DFT results

Crystal  Symmetry  Case  Theory  Remark  Result
HfSiO4  I41/amd  vacancy of O next to interstitial H, charge +1  DFT (r2SCAN)  such values missed their lab check; the H fills the vacancy  O 1s initial-state CLS (binding-energy scale, perfect-crystal reference) of one atom at a distance of 2.4 Å from the defect centre 0.66 eV; O 1s initial-state CLS (binding-energy scale, perfect-crystal reference) of one atom at a distance of 2.5 Å from the defect centre 0.59 eV; ΔE_B(O 1s) relative to the perfect crystal (initial state, mean of 4 atoms 2.7 Å from the defect centre) 0.45 eV; ΔE_B(O 1s) relative to the perfect crystal (initial state, mean of 2 atoms 2.8 Å from the defect centre) 0.39 eV; ΔE_B(O 1s) relative to the perfect crystal (initial state, mean of 2 atoms 3.1 Å from the defect centre) 0.33 eV; O 1s initial-state CLS (binding-energy scale, perfect-crystal reference) of one atom at a distance of 3.3 Å from the defect centre 0.25 eV
A-lanthana  -  tin at the lanthanum position, charge -2, spin 1/2, about C1 symmetry, nucleus: O with 4 La at 2.34 to 2.58 Å, 3.46 Å from the atom with the most spin  r2SCAN on HSE06 geometries  this charge is never the stable one  ¹⁷O quadrupolar coupling constant C_Q -1.15 MHz; Voronoi spin population of the atom 0.055 electrons